{"formula": "Ni4Ga3Ge", "sg": "R3", "xc": "r²SCAN, harmonic", "lowest zone-center optical phonon frequency from r2SCAN (imaginary modes shown as negative) [1/cm]": 121, "highest Γ-point phonon frequency without LO-TO splitting (r2SCAN) [1/cm]": 285, "lowest r2SCAN vibrational frequency among modes that double the unit cell (negative for an imaginary mode) [1/cm]": 86, "r2SCAN most negative phonon frequency (0 if no imaginary modes) [1/cm]": 0, "highest lattice vibrational frequency from the r2SCAN meta-GGA [1/cm]": 289, "⟨ω_ph⟩ (r2SCAN) [1/cm]": 178}
{"formula": "AgIr5La8", "sg": "I-4", "xc": "r²SCAN, harmonic", "lowest zone-center optical phonon frequency from r2SCAN (imaginary modes shown as negative) [1/cm]": 34, "highest Γ-point phonon frequency without LO-TO splitting (r2SCAN) [1/cm]": 147, "lowest r2SCAN vibrational frequency among modes that double the unit cell (negative for an imaginary mode) [1/cm]": 26, "r2SCAN most negative phonon frequency (0 if no imaginary modes) [1/cm]": 0, "highest lattice vibrational frequency from the r2SCAN meta-GGA [1/cm]": 147, "⟨ω_ph⟩ (r2SCAN) [1/cm]": 81}